According to r2SCAN, HfMn<sub>2</sub> [P6<sub>3</sub>/mmc, hexagonal] has a largest spin moment within a sphere of 3.19 μB and a best other order less best altermagnet of -79 meV per magnetic atom.
At the r2SCAN+rVV10 level, RbGdCdTe<sub>3</sub> [Cmcm, orthorhombic] shows a largest spin moment within a sphere of 7.02 μB and a best other order less best altermagnet of -0.9 meV per magnetic atom.
At the r2SCAN+rVV10 level, GdSI [Pmmn, orthorhombic] shows a largest spin moment within a sphere of 6.97 μB.
According to r2SCAN, La<sub>3</sub>MnPd<sub>12</sub> [P4/mmm, tetragonal] has a largest spin moment within a sphere of 4.28 μB.
At the r2SCAN level, Cu<sub>3</sub>OF<sub>5</sub> [Pc, monoclinic] shows a largest spin moment within a sphere of 0.98 μB, a mean spin splitting in the top 1 eV of filled states of 0.029 eV, a mean spin splitting in the bottom 1 eV of empty states of 0.048 eV and a best other order less best altermagnet of 7.0 meV per magnetic atom.
At the r2SCAN+U+rVV10 level, alpha-molybdenum(III) chloride shows a largest spin moment within a sphere of 2.13 μB.
At the r2SCAN level, Zr<sub>3</sub>Cu<sub>2</sub>Au [P4mm, tetragonal] shows a largest spin moment within a sphere of 0.24 μB.
According to r2SCAN+U+rVV10, CrXeF<sub>6</sub> [P2<sub>1</sub>/c, monoclinic] has a largest spin moment within a sphere of 1.56 μB and a best other order less best altermagnet of 0.0 meV per magnetic atom.
According to r2SCAN, La<sub>2</sub>YMg [P4mm, tetragonal] has a largest spin moment within a sphere of 0.28 μB.
According to r2SCAN+U, BaCo(SeO<sub>3</sub>)<sub>2</sub> [Pnma, orthorhombic] has a largest spin moment within a sphere of 2.62 μB and a best other order less best altermagnet of -2.7 meV per magnetic atom.
According to r2SCAN, Sc<sub>2</sub>V<sub>2</sub>Ge<sub>2</sub>N [I4/mmm, tetragonal] has a largest spin moment within a sphere of 1.28 μB and a best other order less best altermagnet of -37 meV per magnetic atom.
According to r2SCAN, VFeAlC [P-3m1, trigonal] has a largest spin moment within a sphere of 1.69 μB.
According to r2SCAN, Na<sub>3</sub>Mn<sub>2</sub>InS<sub>6</sub> [P-1, triclinic] has a largest spin moment within a sphere of 3.69 μB.
At the r2SCAN level, Na<sub>3</sub>Np<sub>2</sub>TcN<sub>6</sub> [C2/m, monoclinic] shows a largest spin moment within a sphere of 1.62 μB.
At the r2SCAN+U+rVV10 level, C<sub>4</sub>H<sub>16</sub>Mn<sub>2</sub>N<sub>2</sub>O<sub>14</sub>P<sub>2</sub> [P2<sub>1</sub>/c, monoclinic] shows a largest spin moment within a sphere of 4.22 μB and a best other order less best altermagnet of -2.0 meV per magnetic atom.
According to r2SCAN, K<sub>3</sub>NaTc<sub>2</sub>O<sub>8</sub> [C2/m, monoclinic] has a largest spin moment within a sphere of 0.41 μB.
According to r2SCAN, Mg<sub>4</sub>CrRh<sub>5</sub> [P4/mmm, tetragonal] has a largest spin moment within a sphere of 2.67 μB.
At the r2SCAN level, NiPt<sub>9</sub>Zn<sub>2</sub> [P4/mmm, tetragonal] shows a largest spin moment within a sphere of 0.99 μB.
According to r2SCAN, BaFe<sub>4</sub>Sb<sub>12</sub> [Im-3, cubic] has a largest spin moment within a sphere of 1.48 μB and a best other order less best altermagnet of -22 meV per magnetic atom.
According to r2SCAN, AcMnO2S [Cmcm] has a largest spin moment within a sphere of 3.08 μB.
According to r2SCAN, Ca<sub>2</sub>InRhO<sub>6</sub> [P2<sub>1</sub>/c, monoclinic] has a largest spin moment within a sphere of 0.92 μB and a best other order less best altermagnet of -3.1 meV per magnetic atom.
According to r2SCAN, BaFeIrP<sub>2</sub> [I-4m2, tetragonal] has a largest spin moment within a sphere of 2.25 μB.
At the r2SCAN level, Y<sub>3</sub>Mn<sub>4</sub>Ge<sub>4</sub> [Immm, orthorhombic] shows a largest spin moment within a sphere of 3.68 μB and a best other order less best altermagnet of -102 meV per magnetic atom.
At the r2SCAN level, YbCuGe [P63/mmc] shows a largest spin moment within a sphere of 0.37 μB and a best other order less best altermagnet of -0.5 meV per magnetic atom.